First-principles data

formula & theory & result \\
\hline
Σ13(320) CSL boundary in Mo decorated interstitially with S in void 1 and C in void 2 & r²SCAN & average segregation energy per defect -2.43 eV; grain boundary energy -0.21 J/m^2; grain boundary excess volume 0.578 Å; specific resistance γR 1.071 fΩ m² \\
B-for-Si substitution at plane 4, site 2 (4-fold coordinated by Si) in a-Hf0.50Si0.50-on-Si contact sample 1 & r²SCAN (VASP, relaxed) & impurity segregation energy from the bulk -0.359 eV; change in n-type Schottky barrier height 0.842 eV; V_doped − V_undoped -10.7 Å³ \\
tin replacing silicon at site 2 (surrounded by 3 Ti and 3 Si) in atomic plane 1 of sample 23 of an amorphous Ti0.50Si0.50 contact on silicon & r²SCAN & V_doped − V_undoped 7.82 Å³; E_res after dopant removal 0.00090 eV; absolute residual volume change after dopant removal 0.053 Å³ \\
+4%-strained Co(1 ML)/Fe(110) surface with adsorbed oxygen & BEEF-vdW (Quantum ESPRESSO) & O adsorption energy at 1/4 ML coverage -2.56 eV; E_ads(O) from 1/4 to 1/2 ML -1.89 eV; differential O chemisorption energy (1/2 → 1 ML) -1.32 eV; ΔΦ at 1/4 ML 0.68 eV; vertical vibrational frequency of oxygen at a coverage of 1/4 monolayer 415 cm-1 \\
In for Si in plane 2 (site 4, with 4 Si as neighbours) at a contact of amorphous Ti0.33Si0.67 on Si, sample 3 & HSE06+SOC & impurity segregation energy from the bulk -1.21 eV; change in n-type Schottky barrier height 0.313 eV \\
In for Si in plane 3 (site 1, with 2 Ge and 2 Si as neighbours) at a contact of amorphous Ti0.50(Si,Ge)0.50 on Si0.5Ge0.5, wide sample 1 & r²SCAN (VASP, relaxed) & impurity segregation energy from the bulk -0.179 eV; change in n-type Schottky barrier height 0.203 eV; V_doped − V_undoped 7.21 Å³ \\
Σ3(112) boundary in iridium containing an interstitial oxygen impurity at site 1 & PET-MAD (a learned potential) & average segregation energy per defect -1.57 eV; grain boundary energy -0.542 J/m^2; grain boundary excess volume 0.564 Å \\
P for Si in plane 2 (site 1, with 1 Ti and 4 Si as neighbours) at a contact of amorphous Ti0.50Si0.50 on Si, sample 7 & r²SCAN & V_doped − V_undoped -2.27 Å³; E_res after dopant removal 0.00032 eV; absolute residual volume change after dopant removal 0.11 Å³ \\
a-Ti0.50(Si,Ge)0.50/Si0.5Ge0.5 interface model 9 with Al_Ge in plane 5 (site 3, first shell of 3 Ge and 1 Si) & r²SCAN & V_doped − V_undoped -2.25 Å³; E_res after dopant removal 0.00082 eV; absolute residual volume change after dopant removal 0.32 Å³ \\
oxygen on V(110) at +2% strain & the mean of r²SCAN and BEEF-vdW & O adsorption energy at 1/4 ML coverage -5.22 eV; E_ads(O) from 1/4 to 1/2 ML -4.64 eV; differential O chemisorption energy (1/2 → 1 ML) -3.78 eV; ΔΦ at 1/4 ML -0.14 eV; vertical vibrational frequency of oxygen at a coverage of 1/4 monolayer 498 cm-1; layer inversion energy for the two outermost layers under adsorbed oxygen 0.00 eV per atom \\
Ru (10-11) GB with C at both interstitial site 3 and the large-volume substitutional site & PET-MAD (a learned potential) & average segregation energy per defect -0.323 eV; grain boundary energy -0.387 J/m^2; grain boundary excess volume 1.19 Å \\
P-doped Ir Σ3(111) GB (substitution at the open site, 3-fold cell) & r²SCAN (our DFT code, relaxing) & average segregation energy per defect -0.306 eV; grain boundary energy -0.0884 J/m^2; grain boundary excess volume 0.705 Å \\